polar orthorhombic (Pca21) Hf0.5Zr0.5O2 with Ba on 3.12% of the cation sites and compensating vacancies on 1.56% of the O sites, clamped to the polar phase's (001) plane at -1% biaxial strain, in its own lowest orientation, one quasi-random Zr16Hf15BaO63 cell by r²SCAN+rVV10 → Bader charge of Ba (average) 1.52 e, Bader charge of Hf (average) 2.72 e, Bader charge of Zr (average) 2.68 e, Bader charge of O (average) -1.35 e